Zr₂PtS₃Se₃ in P3m1 by DFT (PBEsol) (remark: doubtful: it includes the strain energy of another functional's geometry) -> E_form -1.11 eV atom⁻¹
Ba₂AgCuS₄ in P4/mmm by optB86b-vdW (remark: doubtful: it includes the strain energy of another functional's geometry) -> E_form -1.22 eV atom⁻¹
CsLiMgTe2 in C2/m by HSE06 hybrid DFT -> E_form -1.20 eV atom⁻¹
La₂Al₃Ge in Pmm2 by OFR2 -> E_form -0.66 eV atom⁻¹
In2Al2PAs3 in Pmm2 by MS1 -> E_form -0.43 eV atom⁻¹
TmSc2O4I in P4/mmm by DFT (PBEsol) -> E_form -3.05 eV atom⁻¹
Rh₂Sn₃Ge in Fmm2 by BEEF-vdW -> E_form -0.31 eV atom⁻¹
BNbO4 in F-43m by DFT-LDA -> E_form -2.74 eV atom⁻¹
Ca2AgSi in Fm-3m by DFT (PBEsol) -> E_form -0.38 eV atom⁻¹
Hf₃Fe₂CoPt₆ in C2/m by r²SCAN+rVV10 (remark: doubtful: it includes the strain energy of another functional's geometry) -> E_form -0.82 eV atom⁻¹
MgRh3B in Amm2 by TM -> E_form -0.33 eV atom⁻¹
Cs₂TeBr₄I₂ in I4/mmm by LAK -> E_form -1.30 eV atom⁻¹
Ba₂MgCd₃Sb₄ in C222 by r2SCAN meta-GGA -> E_form -0.71 eV atom⁻¹
CuGaC4P4 in P-43m by r2SCAN meta-GGA -> E_form 1.05 eV atom⁻¹
CdMgSSe in P3m1 by MS-B86bl -> E_form -0.94 eV atom⁻¹
GaVO₄ (gallium vanadate) in Cmcm by RPA@r²SCAN -> E_form -2.22 eV atom⁻¹
BaSrSe₂O₈ in R-3 by r²SCAN+D3(BJ) -> E_form -1.85 eV atom⁻¹
Sc₂InGaN₄ in R-3m by DFT (PBEsol) -> E_form -1.01 eV atom⁻¹
Ta₂WTiC₂ in Pm by HSE06 hybrid DFT (remark: doubtful: it includes the strain energy of another functional's geometry) -> E_form -0.66 eV atom⁻¹
HfSb₂ (hafnium diantimonide) in I4/mcm by MACE-MPA-0 (machine-learned potential) -> E_form -0.43 eV atom⁻¹
CrCoPd2 in P4/mmm by RPA@PBEsol (remark: doubtful: it includes the strain energy of another functional's geometry) -> E_form -0.03 eV atom⁻¹
La₄Ru₄SiGe₃ in I4mm by PET-OMAD-S (machine-learned potential) -> E_form -0.76 eV atom⁻¹
Co₄Cu₅ in I4/mmm by r2SCAN meta-GGA (remark: doubtful: the cell isn't fully relaxed) -> E_form 0.13 eV atom⁻¹
Sc₄NSe₃ in Cmmm by HSE06 hybrid DFT -> E_form -1.74 eV atom⁻¹